DFT results

| Formula | Symmetry | Case | Method | Result | measured |
|---|---|---|---|---|---|
| YThFe4 | F-43m | - | r2SCAN meta-GGA | total magnetic moment per atom 1.2 μB/atom | - |
| hexagonal BaTiO3 | P63/mmc | - | r2SCAN meta-GGA | ρ 5.86 g/cm³; energy relative to competing phases 8 meV per atom; cohesion energy 6.45 eV/atom | density 5.806 g/cm³ (hexagonal) |
| LiGeTaO5 | Cc | - | r²SCAN with spin-orbit coupling | r2SCAN overall share of conduction-band-edge spins along a single axis 71 %; r2SCAN VBM valley splitting 0.000 meV | - |
| TlCuMn2Te4 | Imm2 | - | r²SCAN+rVV10 | E_form -0.3 eV/atom | - |
| WNiOs | Ama2 | (001)-oriented surface, ISPIN = 1 | r2SCAN meta-GGA | specific surface energy 3.1 J/m2 | - |
| MgScAlS4 | I-4 | - | DFT (PBE) | cell volume per atom 24 Å3/atom | - |
| β-chromium(II) diphosphate | - | - | r²SCAN+U | ρ 3.57 g/cm³; energy relative to competing phases 45 meV per atom | - |
| CaHfCl6 | P312 | - | r²SCAN+rVV10 | E_form -2.4 eV/atom | - |